{"compound": "CO2", "space_group": "P42/mnm", "system": "external pressure of 1.5 GPa", "method": "DFT (LDA)", "effective mass of electrons [m₀]": 0.80}
{"compound": "C14H14N4O4", "space_group": "P-1", "system": "at 2 GPa", "method": "GLLB-SC", "remark": "doubtful", "effective mass of electrons [m₀]": 2.76}
{"compound": "Y2ZnSnN4", "space_group": "Pm", "method": "mBEEF", "effective mass of electrons [m₀]": 0.13}
{"compound": "CClAs", "space_group": "I4mm", "system": "external pressure of 1.5 GPa", "method": "rVV10", "effective mass of electrons [m₀]": 0.82}
{"compound": "Hf2N2Se", "space_group": "P63/mmc", "system": "biaxially strained by +1.6% in the (0001) plane", "method": "mBJ", "effective mass of electrons [m₀]": 0.47}
{"compound": "C4H10N2O4", "space_group": "Pccn", "system": "biaxially strained by -2% in the (010) plane", "method": "r²SCAN+D3(BJ)", "effective mass of electrons [m₀]": 3.18}
{"compound": "SrMoO4", "space_group": "I41/amd", "method": "DFT-PBEsol", "remark": "doubtful: two programs disagree under PBEsol", "effective mass of electrons [m₀]": 1.16}
{"compound": "MgBi2O4", "space_group": "C2/m", "system": "external pressure of 4.5 GPa", "method": "LAK", "effective mass of electrons [m₀]": 0.69}